First-principles data

Calculations on TiPtCu2 (space group P4/mmm) with HSE06 (remark: doubtful: a missing or small moment may come from starting with too little spin, or none) yield a volume per atom of 14 Å³ per atom.
Calculations on ZnSiAs₂ (space group R3m) ((11-20) plane strained biaxially by +2%, remaining dimensions unchanged) with r²SCAN yield a minimum optical phonon frequency ω_min at the Γ point (imaginary modes negative) of 69.43 1/cm.
With r²SCAN, we obtain for Ag₃CuTi₂ (space group P-6m2) (ε_biax = -1.5% in the (11-20) plane) a N(E) within ~0.2 eV of EF of 0.685 states/eV per atom, a strain energy per atom of 5.497 meV per atom and a half-trace of the in-plane stress tensor (compression negative) of -3.769 GPa.
With HSE06, we obtain for K₃F₂Br (space group Immm) (+1.5% strain applied along the [100] axis) a minimum optical phonon frequency ω_min at the Γ point (imaginary modes negative) of 47.31 1/cm.
Calculations on InAlBaO₄ (space group P6₃) with HISS+SOC yield a theoretical bandgap energy of 4.9 eV.
Calculations on AuSbS₂ (space group Pm) with HSE06+D3 yield a volumetric mass density of 5.696 g/cm3, a mean nearest-neighbor separation of 2.342 Å, an a of 5.539 Å, a unit-cell parameter b of 3.615 Å, a c of 5.952 Å and a conventional unit cell angle β of 110.5 deg.
With r²SCAN, we obtain for WTi (space group Fd-3m) (remark: without LO-TO splitting) a highest optical phonon frequency at Γ of 249 1/cm.
With HSE12s, we obtain for orthorhombic Cu₂GeSe₃ ((010) plane strained biaxially by +1%, remaining dimensions unchanged) (remark: doubtful) a theoretical bandgap energy of 0.3 eV. As measured, unstrained Cu2GeSe3 (Imm2) has a band gap of 0.8 eV.